Calculated properties

We ran r2SCAN+D4 on Ba$_{6}$Au$_{3}$Sb$_{2}$As [#71] and found that its ΔE$_{mix}$ vs. Fm$\bar{3}$m Ba$_{2}$AuSb and Fm$\bar{3}$m Ba$_{2}$AuAs is 0.473 meV/atom.